1. Immm V3B4(001) grown on Pnma Cr3C2(001): r2SCAN+rVV10 work of separation 4.92 J/m², shortest distance across 2.17 Å, contact potential -0.90 eV